DFT results

Task: estimate the DFT-r2SCAN result for Pt4Cu2In2B (I4/mmm, tetragonal).
Answer: V_zz(Pt) -9.72 ×10²¹ V/m² and η_Q(Pt) 0.65

Q: What does DFT-r2SCAN give for La2Ni4AuSn3 (P-4m2)?
A: The V_zz(Au) is 15.6 ×10²¹ V/m² and the η_Q(Au) is 0.00.

Q: What does DFT-r2SCAN give for NiAu2 (I4/mmm, tetragonal)?
A: The V_zz(Au) is 2.66 ×10²¹ V/m² and the η_Q(Au) is 0.16.

Q: What does r2SCAN+rVV10 give for LiPbAuSe2 (P2/c, monoclinic)?
A: The V_zz(Au) is -48.9 ×10²¹ V/m², the η_Q(Au) is 0.06, the size of the Au NMR quadrupolar coupling C_Q is 647 MHz and the max. NQR freq. (Au) is 324 MHz.

Q: What does DFT-r2SCAN give for Sr2AuGeSi2 (Fmmm, orthorhombic)?
A: The V_zz(Au) is 35.9 ×10²¹ V/m², the η_Q(Au) is 0.37, the size of the Au NMR quadrupolar coupling C_Q is 475 MHz and the max. NQR freq. (Au) is 243 MHz.

Q: What does r2SCAN+rVV10 give for Sr2Pd3AuBi4 (P-4m2, tetragonal)?
A: The V_zz(Au) is -1.31 ×10²¹ V/m² and the η_Q(Au) is 0.00.

Q: What does DFT-r2SCAN give for ScIr3B (Pm-3m)?
A: The V_zz(Ir) is -10.9 ×10²¹ V/m², the η_Q(Ir) is 0.00, the size of the Ir NMR quadrupolar coupling C_Q is 215 MHz and the max. NQR freq. (Ir) is 107 MHz.

Q: What does DFT-r2SCAN give for CaIr3Si2 (P6/mmm, hexagonal)?
A: The V_zz(Ir) is 14.0 ×10²¹ V/m² and the η_Q(Ir) is 0.24.